Calculated properties

We ran HSE06 hybrid DFT on a random alloy of ZnSnAs1.25P0.75 (space group I-42d) and found that its calculated band-gap energy is 1.10 eV.
We ran HSE06 hybrid DFT on a randomly substituted solid solution of AlSb0.255P0.745 (space group F-43m) and found that its calculated band-gap energy is 1.72 eV.
When BiScS2 (space group P3m1) is calculated with r2SCAN+rVV10, the calculated band-gap energy is 0.00 eV.
We ran HSE06 hybrid DFT on a randomly substituted solid solution of Ni1.25Mg0.75V2O7 (space group P2_1/c) and found that its calculated band-gap energy is 4.02 eV.
When a randomly substituted solid solution of Ba0.2Sr1.8CuO3 (space group Immm) is calculated with HSE06 hybrid DFT, the calculated band-gap energy is 3.07 eV.
We ran HSE06 hybrid DFT on a random alloy of ZnO0.979Te0.021 (space group P63mc) and found that its calculated band-gap energy is 1.82 eV.
We ran HSE06 hybrid DFT on a randomly substituted solid solution of MoSe0.75S1.25 (space group P6_3/mmc) and found that its calculated band-gap energy is 1.46 eV.
We ran HSE06 hybrid DFT on a randomly substituted solid solution of Fe1.75Ga0.25O3 (space group R-3c) and found that its calculated band-gap energy is 3.40 eV.
We ran HSE06 hybrid DFT on a randomly substituted solid solution of In0.75Gd1.25O3 (space group Ia-3) and found that its calculated band-gap energy is 3.99 eV.
We ran HSE06 hybrid DFT on a randomly substituted solid solution of Pt0.65Mo0.35Se2 (space group P-3m1) and found that its calculated band-gap energy is 0.48 eV.
When a random alloy of Y3In3WO12 (space group R-3) is calculated with HSE06 hybrid DFT, the calculated band-gap energy is 4.17 eV.
When Ag2CdSnSe3S (space group Cm) is calculated with r2SCAN+rVV10, the calculated band-gap energy is 0.24 eV.